DFT results

| formula | symmetry | system | method | remark | result |
|---|---|---|---|---|---|
| orthorhombic Au$_2$In$_3$CuNi$_6$ | Pmm2 | - | r2SCAN | doubtful: it includes the strain energy of another functional's geometry | Ni$_6$CuIn$_5$–Ni$_6$CuAu$_5$ mixing energy (Pmm2 endmembers as reference) 4.985 meV/atom |
| TiAlO3 | R3c | - | PBEsol | - | E$_{form}$ -2.91 eV/atom |
| hexagonal MoNi$_6$Si$_6$ (10-11) | P6/mmm | 7.4 Å film | PBE | - | work function φ 4.91 eV |
| orthorhombic AuLa (010) | Cmcm | 22.7 Å film | LDA | - | work function φ 2.97 eV |